In2AlP2As (P3m1), Ge substituting for P (next to 3 Al and 1 In), 1 in 8 by PBE+D3(BJ) (remark: doubtful: it includes the strain energy of another functional's geometry) => substitution energy 1.56 eV
diamond cubic Si, substitutional P atom, doped with 1.85% phosphorus by PBE => theoretical widest gap near the Fermi level 0.515 eV, theoretical gap between filled and empty levels 0.000 eV [lab value: undoped Si (diamond structure, Fd-3m): band gap 1.12 eV]
SiGe (R$\bar{3}$m, rhombohedral), As substitutional on Ge (next to 4 Ge), 1/16 substitution by PBEsol => substitution energy 0.42 eV
MgCoO2 (Pmn21) by PBE (remark: not the ground state) => lattice constant a 3.281 Å, lattice constant b 5.665 Å, lattice constant c 5.192 Å